First-principles data

Formula & Space group & System & Method & Remark & E_form [eV] \\
\hline
ordered Si0.5Ge0.5 & P3m1, no. 156 & neutral vacancy on the silicon sublattice (site 2 of 4), germanium-rich, 32 atoms/cell & MACE-MPA-0 (machine-learned potential) & doubtful: the cell, or its vacuum, may be too small for this result & 2.8 \\
CrS2Se2W & P3m1, no. 156 & neutral tungsten on the chromium site, pure-element reservoirs, 24-atom supercell & LDA & doubtful: it includes the strain energy of another functional's geometry & -0.3 \\
LaNbO8Si2 & I-4m2, no. 119 & neutral vacancy on the silicon sublattice (site 1 of 2), pure-element reservoirs, 36-atom supercell & PBEsol & - & 11.6 \\
HgLiP & R3m, no. 160 & neutral vacancy on the mercury sublattice, 24-atom supercell at +3% equibiaxial strain parallel to (111), pure elements as reservoirs & PBE & doubtful & 1.4 \\
NbO4Zr & P-4m2, no. 115 & neutral vacancy on the oxygen sublattice (10-fold site), pure-element reservoirs, 24-atom supercell & PBE & doubtful: it includes the strain energy of another functional's geometry & 4.7 \\
ordered Si2.5Ge0.5C2 & Cm, no. 8 & neutral vacancy on the carbon sublattice (site 1 of 4), pure-element reservoirs, 30-atom supercell & vdW-DF2 & doubtful: it includes the strain energy of another functional's geometry & 2.9 \\
ordered Sn0.25Si0.25Ge0.5 & Pm, no. 6 & neutral vacancy on the tin sublattice (site 1 of 3), pure-element reservoirs, 24-atom supercell & r2SCAN & - & 2.5 \\
ordered Sr0.5Ca0.5RuO3 & Amm2, no. 38 & neutral vacancy on the oxygen sublattice (site 2 of 4), pure-element reservoirs, 30-atom supercell & PBEsol & - & 4.2 \\
β-Ti3Au & Pm-3n & neutral Ti vacancy, 32-atom cell, Au-rich & r2SCAN & - & 2.1 \\
Cd2MgO3 & P-3m1, no. 164 & neutral vacancy on the oxygen sublattice (next to 3 Cd and 3 Mg), pure-element reservoirs, 24-atom supercell & SevenNet-l3i5 (machine-learned potential) & - & 3.7 \\
AlPb2TaO6 & Pmm2 & neutral O vacancy (site 4 of 5), 40-atom cell, from the pure elements & LDA & doubtful: it includes the strain energy of another functional's geometry & 6.2 \\
Ge4SiSn & P3m1, no. 156 & neutral tin on the germanium site (next to 3 Ge and 1 Sn), pure-element reservoirs, 24-atom supercell & r2SCAN & - & 0.1 \\